When a V_Al⁰ center (site 1 of 5) in tetragonal ZnGa₃Al₁₂ [P4/mmm] (32 atoms per supercell) is calculated with HSE06, the density of states within about 0.4 eV of the Fermi energy is 0.347 states/eV per atom.
We ran optB88-vdW on a V_I⁰ center (site 4 of 4) in triclinic tellurium(IV) iodide [P-1] (supercell size: 30 atoms, chemical potential limit: I-rich) (remark: doubtful: it includes the strain energy of another functional's geometry) and found that its formation energy E_f is 1.78 eV.